When the Mg2TlSn2As5 (010) surface (P1) is calculated with r²SCAN+rVV10, the surface energy σ is 0.71 J m⁻². When barium metatantalate (BaTa2O6) (Pbam) is calculated with r2SCAN meta-GGA, the high-frequency dielectric constant ε∞ (r2SCAN) is 4.51. When SrCaGaTaO6 (Pc) is calculated with HSE06 hybrid DFT, the theoretical minimum direct band gap is 6.04 eV and the theoretical Eg (with SOC) is 5.90 eV. When Ti3Ga2B4 (P-6m2) is calculated with DFT (PBEsol), the shear modulus of elasticity is 81 GPa and the modulus of elasticity is 209 GPa. We ran r²SCAN+rVV10 on rubidium astatide (RbAt) (Pm-3m) and found that its energy above the convex hull of competing phases is -256 meV atom⁻¹. When rutile SnO2 (P42/mnm) is calculated with an optimally tuned hybrid (PBE-based, with a spin-orbit correction), the theoretical Eg,dir − Eg,fund (OT hybrid functional) is 0.00 eV. When the Os2IrP6 (102) surface (Pnnm) is calculated with r2SCAN meta-GGA, the surface energy σ is 1.40 J m⁻². We ran r2SCAN meta-GGA on W3Al (Pm-3n) and found that its K0 is 268 GPa. In experiments on In2O3 (Ia-3), the ionisation energy is 8.15 eV. When the (21-34) surface of In2O3 (R-3) is calculated with r2SCAN meta-GGA, the IP is 5.80 eV. We ran r2SCAN meta-GGA on SnGe2Si (Pc) and found that its cell volume per atom is 24.6 Å³/atom. When the Pb6Y2HfSn2Te13 (10-1) surface (P-1) is calculated with r²SCAN+rVV10, the surface energy σ is 0.40 J m⁻². We ran r2SCAN meta-GGA on the WNiBe (110) surface (Imma) (spin-unpolarized) and found that its surface energy σ is 3.28 J m⁻². We ran HSE06 hybrid DFT on anti-Ruddlesden-Popper Sr4Sb2O and found that its theoretical bandgap is 1.56 eV. When Ni2ZnGe3 (C2221) is calculated with r2SCAN meta-GGA, the E_form is -0.15 eV per atom. We ran r2SCAN meta-GGA on PbMgGeS4 (I-4) and found that its E_form is -0.81 eV per atom. When AuReN2 (P63/mmc) is calculated with r2SCAN meta-GGA, the K0 is 274 GPa.